First-principles data

Compound  Symmetry  experimental value  Functional  Heat of formation [eV atom⁻¹]
α-O₃W  P4/nmm  O3W (P21/c): formation enthalpy -201.45 kcal/mol (298 K, yellow form)  r2SCAN+U+rVV10  -2.2